formula	symmetry	case	functional	result
InGaAlAs3	#156	-	MACE-MPA-0 (machine-learned potential)	elastic stiffness c44 22.54 GPa; Poisson's ratio (Hill) 0.313; Vickers hardness (empirical model) 3.993 GPa; speed of sound (longitudinal, polycrystalline) 4.525 km s⁻¹; v_t (polycrystal) 2.359 km s⁻¹; Debye temperature derived from elastic moduli 267.3 K
ordered InGa0.5Al0.5O3	#146	-	DFT-PBEsol	calculated energy gap 2.14 eV
Zn3S2Se	Imm2	-3% biaxial strain in the (010) plane	Stillinger-Weber (force field)	total energy per atom referenced to zero strain 16.86 meV per atom; average in-plane normal stress (+ tensile, − compressive) -4.554 GPa
Ge3C	P2/m	+2.4% biaxial strain in the (001) plane	PBE+rVV10L	DOS within ~0.2 eV of E_F 0.169 states/eV per atom
TaWS4	#187	-	PBE+D3(BJ)	average volume per atom 18.1 Å³ per atom
SrMgZnN2	#13	-	DFT-PBE	calculated minimum direct band gap 1.047 eV
ZrO2	#68	at the lattice parameters of TiO2	SCAN	conduction-band effective mass 1.09 m_e
MnGaS2I	#10	at the lattice parameters of MnGaSe2I	DFT (r2SCAN)	total magnetic moment per atom 0.00 μB per atom
AgAu3Cu2Sn2	#6	-	DFT-PBE	shortest Ag nearest-neighbour distance 2.725 angstrom; longest Ag bond length in the first coordination shell 3.078 angstrom
W2MoS6	-	two-dimensional crystal	DFT-PBEsol	harmonic mean of the directional hole effective masses 0.457 m_e
cubic Ti2C	-	(001) biaxial strain, ε = +0.5%	DFT-PBEsol	crystal density 4.559 g/cm^3; mean NN distance 2.086 angstrom; shortest Ti nearest-neighbour distance 2.086 angstrom; longest Ti bond length in the first coordination shell 2.093 angstrom; strain perpendicular to the (001) plane -0.538 %
PtNiSi4	#166	at p = 2.5 GPa	DFT-PBE	average volume per atom 14.8 Å³ per atom
NbWGeSi3	#8	-	DFT-PBEsol	average volume per atom 14.3 Å³ per atom
Ti2MoAlC2	#186	(11-20) biaxial strain, ε = -2%	DFT-PBE	DOS within ~0.4 eV of E_F 0.345 states/eV per atom; total energy per atom referenced to zero strain 13.01 meV per atom; average in-plane normal stress (+ tensile, − compressive) -8.534 GPa
LiAgFeO2	#15	-	PBE+U	calculated k-mesh bandgap (can be wider than the actual bandgap, values under 0.1 eV given as 0) 1.26 eV
CoCuAl5	#8	(010) biaxial strain, ε = +1%	DFT-PBEsol	average volume per atom 14.2 Å³ per atom
ordered Si0.5Ge0.125Sn0.375	#8	+2% uniaxial deformation along [100], cell otherwise fixed	DFT-PBEsol	DOS within ~0.2 eV of E_F 0.040 states/eV per atom; total energy per atom referenced to zero strain 3.657 meV per atom; uniaxial normal stress (compression negative) 2.337 GPa
ordered NbAs0.25P0.75	#25	-	DFT (r2SCAN)	longest Nb bond length in the first coordination shell 2.617 angstrom
MnNbSi2	#4	-	MACE-MPA-0 (machine-learned potential)	incompressibility 148 GPa
ZrSiC2	#156	-	HSEsol	calculated minimum direct band gap 1.263 eV
In	#221	-	PET-OMAD-S (machine-learned potential)	elastic stiffness c11 90.44 GPa; elastic stiffness c12 18.60 GPa; elastic stiffness c44 -10.14 GPa
Ca2CuBiO4	#123	-	r2SCAN+D3(BJ)	DOS within ~0.2 eV of E_F 0.197 states/eV per atom
SnSi2O6	C222	-	DFT-PBE	calculated minimum direct band gap 3.344 eV
Sr2SnTiO6	#25	-	DFT (LDA)	average volume per atom 12.2 Å³ per atom